Calculated properties

GGA-PBEsol gives Fe5Si (P-3m1) (+1% biaxial strain in the (0001) plane, other dimensions held) an E_strain of 3.381 meV/atom and a mean in-plane normal stress in the tension-positive convention of 5.413 GPa.
HSE predicts that Mg2Ge2P3As (Pm) (-3% uniaxial strain along [001]) has an E_strain of 4.744 meV/atom and a uniaxial stress σ (positive in tension) of -2.211 GPa.
PET-OMAD-S (machine-learned potential) predicts that CdPb4S5 (I4/mmm) (-2% uniaxial strain along [100]) has an E_strain of 1.494 meV/atom and a uniaxial stress σ (positive in tension) of -0.975 GPa.
GGA-PBEsol gives Ca3Ga3Si2SbO14 (P321) (-1.5% biaxial strain in the (0001) plane) an E_strain of 3.540 meV/atom and a mean in-plane normal stress in the tension-positive convention of -2.869 GPa.
GGA-PBEsol gives Pt3In2 (P63/mmc) (-1% uniaxial strain along [1-100]) an E_strain of 1.340 meV/atom and a uniaxial stress σ (positive in tension) of -2.309 GPa.
GFN1-xTB (tight binding) gives ordered Ta0.1Nb0.9 (P4/mmm) (+2% biaxial strain in the (001) plane, other dimensions held) an E_strain of 12.00 meV/atom and a mean in-plane normal stress in the tension-positive convention of 4.207 GPa.
SevenNet-l3i5 (machine-learned potential) predicts that PdAl2 (Fm-3m) (-0.5% biaxial strain in the (110) plane) has an E_strain of 0.201 meV/atom and a mean in-plane normal stress in the tension-positive convention of -0.389 GPa.
MACE-MPA-0 (machine-learned potential) gives CaInF6 (Fm-3m) (+3% biaxial strain in the (001) plane) an E_strain of 4.855 meV/atom and a mean in-plane normal stress in the tension-positive convention of 1.185 GPa.
SOGGA gives Hg2Cd3Te5 (R3m) (-1% biaxial strain in the (11-20) plane) an E_strain of 1.537 meV/atom and a mean in-plane normal stress in the tension-positive convention of -0.661 GPa.
r²SCAN gives InGa3BP5 (R3m) (-2.25% biaxial strain in the (11-20) plane) an E_strain of 12.55 meV/atom and a mean in-plane normal stress in the tension-positive convention of -4.611 GPa.
GGA-PBEsol predicts that CsH5P2O8 (P-1) (+3% biaxial strain in the (100) plane, other dimensions held) has an E_strain of 1.574 meV/atom and a mean in-plane normal stress in the tension-positive convention of 1.106 GPa.
GGA-PBEsol gives LaYScAlO6 (R3) (+1.6% biaxial strain in the (0001) plane) an E_strain of 6.939 meV/atom and a mean in-plane normal stress in the tension-positive convention of 6.160 GPa.
SevenNet-l3i5 (machine-learned potential) gives B19 TiPd (Pmma) (-3.6% uniaxial strain along [100], other dimensions held) an E_strain of 14.68 meV/atom and a uniaxial stress σ (positive in tension) of -8.636 GPa.
PET-OMat-S (machine-learned potential) gives BaEuCu2Se2F2 (P4mm) (+2% biaxial strain in the (001) plane) an E_strain of 3.989 meV/atom and a mean in-plane normal stress in the tension-positive convention of 1.590 GPa.
r2SCAN+D3(BJ) predicts that LiH2I (P21/m) (-0.75% biaxial strain in the (001) plane) has an E_strain of 0.451 meV/atom and a mean in-plane normal stress in the tension-positive convention of -0.295 GPa.
MACE-MPA-0 (machine-learned potential) predicts that Ca2IrGaO6 (C2/m) (+1.5% biaxial strain in the (010) plane, other dimensions held) has an E_strain of 5.627 meV/atom and a mean in-plane normal stress in the tension-positive convention of 4.958 GPa.